First-principles data

La3Pt2 in R-3m, rhombohedral
functional: r²SCAN+rVV10
saturation magnetic polarisation Js: 0.022 T
P(EF): 10 %

YGa2Al in P4/mmm
functional: r2SCAN
density of states at the Fermi level: 0.40 per eV per atom

C8H9BrN2O in P21, monoclinic
functional: r²SCAN+rVV10
C 2p PDOS per atom integrated over occupied states: 2.7
VBM-referenced center of mass of the occupied C 2p partial DOS: -4.58 eV
H 1s PDOS per atom integrated over occupied states: 0.6
VBM-referenced center of mass of the occupied H 1s partial DOS: -5.75 eV
O 2p PDOS per atom integrated over occupied states: 4.7
VBM-referenced center of mass of the occupied O 2p partial DOS: -3.04 eV

CrFe2Ir in I4/mmm, tetragonal
functional: r2SCAN
formation energy per atom: -0.08 eV per atom

Cs3SbS4·H2O in P21/c, monoclinic
functional: r²SCAN+rVV10
band-gap shift per unit pressure: 65.5 meV/GPa
calculated derivative of the band gap with respect to ln V: -1.10 eV
calculated V(∂Eg^dir/∂V): -1.04 eV
K: 16.7 GPa

Na3BaSr2Sb2As in Amm2
functional: r²SCAN+rVV10
average volume per atom: 31.1 Å3/atom

Na2Tl2IrO6 in C2/m
functional: r2SCAN
plasma energy ħω_p: 1.39 eV
root-mean-square Fermi velocity: 1.92 ×10⁵ m/s
product of electrical resistivity ρ and carrier mean free path λ: 59.8 ×10⁻¹⁶ Ω m²
minimum plasma frequency: 0.33 eV
maximum plasma frequency: 1.75 eV
resistivity–mean free path product along the best axis: 36.8 ×10⁻¹⁶ Ω m²

V5Ru2Rh in I4/mmm, tetragonal
functional: r2SCAN
orbital-resolved DOS at EF for V 3d (eV⁻¹ per V atom): 1.14
orbital-resolved DOS at EF for Ru 4d (eV⁻¹ per Ru atom): 0.34
orbital-resolved DOS at EF for Rh 4d (eV⁻¹ per Rh atom): 0.80

Na3Pu2SbSe6 in C2/m, monoclinic
functional: r²SCAN+rVV10
conduction-band density-of-states effective mass: 11 m0
electron effective density of states (Nc) at 300 K: 8.6e+20 cm⁻³
energy of the next same-spin conduction band above the lowest conduction band: 0.00 eV
energy offset to the CBM of the other spin channel: 1.03 eV
effective mass of holes: 3.8 m0
m*_DOS,h: 2.5 m0

C13H10N2O2 in P-1, triclinic
functional: r²SCAN+rVV10
N 2p PDOS per atom integrated over occupied states: 3.5
VBM-referenced center of mass of the occupied N 2p partial DOS: -3.31 eV

Cs2TlRuF6 in Fm-3m, cubic
functional: r2SCAN
CBM effective mass: 38.00 m0

Ba4Sr3Au in P4/mmm, tetragonal
functional: r2SCAN
plasma energy ħω_p: 2.12 eV
root-mean-square Fermi velocity: 3.48 ×10⁵ m/s
product of electrical resistivity ρ and carrier mean free path λ: 42.8 ×10⁻¹⁶ Ω m²
minimum plasma frequency: 0.94 eV
maximum plasma frequency: 2.50 eV
resistivity–mean free path product along the best axis: 31.0 ×10⁻¹⁶ Ω m²